DFT results

When Ba3PbCl8 [No. 6] is calculated with r²SCAN, the formation enthalpy is -2.55 eV per atom. When Ca2LaPt2 [R-3] is calculated with r²SCAN, the formation enthalpy is -0.96 eV per atom. When CaSiO3-walstromite is calculated with r²SCAN, the formation enthalpy is -3.26 eV per atom. In the lab, it shows a formation enthalpy of -1635.7 kJ/mol (β, 298 K). We ran r²SCAN on TaNi9Sb2 [P4/mmm] and found that its formation enthalpy is -0.17 eV per atom. We ran r2SCAN+U on VSb4O12 [P1] and found that its formation enthalpy is -1.64 eV per atom. When Bi2Ge2S5 [No. 164] is calculated with r2SCAN+D4, the formation enthalpy is -0.29 eV per atom. We ran r2SCANh on Bi2SnSe4 [No. 166] and found that its formation enthalpy is -0.41 eV per atom. When RbScTe2 [No. 166] is calculated with r2SCAN+rVV10, the formation enthalpy is -1.47 eV per atom. We ran r2SCANh on Mn5O8 [No. 12] and found that its formation enthalpy is -2.04 eV per atom. When TiPdAu2 [No. 59] is calculated with r²SCAN, the formation enthalpy is -0.48 eV per atom. We ran r2SCAN+rVV10 on MoGa2 [No. 63] and found that its formation enthalpy is -0.20 eV per atom. When NaBiO2 [No. 15] is calculated with r²SCAN, the formation enthalpy is -1.48 eV per atom. When CaCu3Ni4O12 [Im-3] is calculated with r²SCAN, the formation enthalpy is -1.14 eV per atom. When AlSbO4 [No. 82] is calculated with r²SCAN, the formation enthalpy is -2.03 eV per atom. We ran r2SCAN+U on Bi3FeO6 [No. 36] and found that its formation enthalpy is -1.39 eV per atom. When Co21In2B6 [No. 225] is calculated with r²SCAN, the formation enthalpy is -0.06 eV per atom.